Simulation summary

We ran r2SCAN+rVV10 on trigonal Au3Bi5Sb (space group P31m, trigonal) and found that its CIELAB lightness L* is 93, its CIELAB a* is -1, its CIELAB b* is 0.00 and its colour coordinate C* (CIELAB) is 1.
When tetragonal CaPd9Ti2 (space group P4/mmm, tetragonal) is calculated with DFT (r2SCAN), the CIELAB lightness L* is 82, the CIELAB a* is 4, the CIELAB b* is 3 and the colour coordinate C* (CIELAB) is 6.
We ran r2SCAN+rVV10 on monoclinic AgInTe3Ti (space group P2_1/m, monoclinic) and found that its CIELAB lightness L* is 74, its CIELAB a* is 0.00, its CIELAB b* is 4 and its colour coordinate C* (CIELAB) is 4.
When orthorhombic AgAu2Sn (space group Pmmn, orthorhombic) is calculated with DFT (r2SCAN), the CIELAB lightness L* is 87, the CIELAB a* is -1, the CIELAB b* is 0.00 and the colour coordinate C* (CIELAB) is 1.
When orthorhombic NbPRh (space group Pnma, orthorhombic) is calculated with DFT (r2SCAN), the CIELAB lightness L* is 77, the CIELAB a* is 1, the CIELAB b* is 1 and the colour coordinate C* (CIELAB) is 2.
We ran DFT (r2SCAN) on LaRh2As2 (space group I4/mmm) and found that its CIELAB lightness L* is 77, its CIELAB a* is -1, its CIELAB b* is 5 and its colour coordinate C* (CIELAB) is 5.
We ran DFT (r2SCAN) on HfZrGa (space group Fmmm) and found that its CIELAB lightness L* is 73, its CIELAB a* is 3, its CIELAB b* is -3 and its colour coordinate C* (CIELAB) is 5.
When hexagonal In2Nb3S2Se4 (space group P-6m2, hexagonal) is calculated with r2SCAN+rVV10, the CIELAB lightness L* is 71, the CIELAB a* is -4, the CIELAB b* is -3 and the colour coordinate C* (CIELAB) is 5.
When NbV3C2 (space group Imma) is calculated with DFT (r2SCAN), the CIELAB lightness L* is 78, the CIELAB a* is -1, the CIELAB b* is 2 and the colour coordinate C* (CIELAB) is 2.
When tetragonal AgBaRhSb2 (space group P4/nmm, tetragonal) is calculated with r2SCAN+rVV10, the CIELAB lightness L* is 64, the CIELAB a* is 11, the CIELAB b* is 1 and the colour coordinate C* (CIELAB) is 11.
We ran DFT (r2SCAN) on CaPd2Bi (space group Pmmn) and found that its CIELAB lightness L* is 76, its CIELAB a* is 0.00, its CIELAB b* is 5 and its colour coordinate C* (CIELAB) is 5.
When cubic In2LiRh (space group Fm-3m, cubic) is calculated with DFT (r2SCAN), the CIELAB lightness L* is 70, the CIELAB a* is 3, the CIELAB b* is -4 and the colour coordinate C* (CIELAB) is 5.
We ran DFT (r2SCAN) on tetragonal AsAuCu2S4 (space group I-42m, tetragonal) and found that its CIELAB lightness L* is 62, its CIELAB a* is -1, its CIELAB b* is -8 and its colour coordinate C* (CIELAB) is 8.
When monoclinic GaIr4Zn5 (space group C2/m, monoclinic) is calculated with DFT (r2SCAN), the CIELAB lightness L* is 80, the CIELAB a* is 1, the CIELAB b* is 6 and the colour coordinate C* (CIELAB) is 6.
When AgBi2 (space group C2/m) is calculated with r2SCAN+rVV10, the CIELAB lightness L* is 89, the CIELAB a* is 0.00, the CIELAB b* is 4 and the colour coordinate C* (CIELAB) is 4.
We ran DFT (r2SCAN) on orthorhombic Al5Ir6Sc (space group Immm, orthorhombic) and found that its CIELAB lightness L* is 72, its CIELAB a* is 0.00, its CIELAB b* is 2 and its colour coordinate C* (CIELAB) is 2.